DFT results

Sn2Cd2Se3Te [C2/m]
functional: PET-MAD-S 1.6+D3(BJ) (machine-learned potential)
lowest optical phonon at the zone centre (negative if imaginary): 29.66 cm⁻¹

Co-Au-Sn compound Co3Au3Sn2 [No. 6], uniaxial strain ε = -1% along [010]
functional: HSE06
computed band gap: 0.00 eV

ZnTe [P42/mnm], +4.5% shear strain between [110] and [001]
functional: HSE06
mean distance to the nearest neighbour: 2.632 Å
shortest distance from Te to its first shell of neighbours: 2.625 Å
longest distance from Te to its first shell of neighbours: 2.695 Å

ErB2C [No. 51]
functional: PBEsol+U
density of states within about 0.2 eV of the Fermi level: 0.263 states/eV per atom
spin polarisation near the Fermi level: -7.07 %
largest spin moment on one atom: 2.946 μB